First-principles data

| Crystal | Space group | Functional | EFG tensor eigenvalue Vzz for Au [×10²¹ V/m²] | Asymmetry parameter η of the Au EFG tensor | Unsigned quadrupole coupling constant (QCC) of Au [MHz] | Maximum gold nuclear quadrupole resonance (NQR) frequency [MHz] |
|---|---|---|---|---|---|---|
| Ga2AuCa8 | C2/m, monoclinic | DFT (r2SCAN) | 10.7 | 0.47 | 142 | 73.7 |